BaSrNiO4 (space group I4mm, no. 107) by r²SCAN+U -> colour parameter L* 53, a* value -1, b* coordinate in CIELAB colour space 3, C* (CIELAB color) 3
Pd3AuSn6 (space group R-3m, no. 166) by r2SCAN -> colour parameter L* 86, a* value -4, b* coordinate in CIELAB colour space 0.00, C* (CIELAB color) 4
SrPdSn6 (space group Amm2) by r2SCAN -> colour parameter L* 87, a* value 0.00, b* coordinate in CIELAB colour space 2, C* (CIELAB color) 2
Pd2GeAs (space group Pmc21, no. 26) by r2SCAN -> colour parameter L* 79, a* value 0.00, b* coordinate in CIELAB colour space 3, C* (CIELAB color) 3